Computed values

Ti diffusion along the Σ11 (113)[1-10] symmetric tilt grain boundary in fcc Al
functional: r2SCAN
remark: this method missed its lab check
segregation energy relative to the most stable site in bulk Al (negative = favourable): -0.09 eV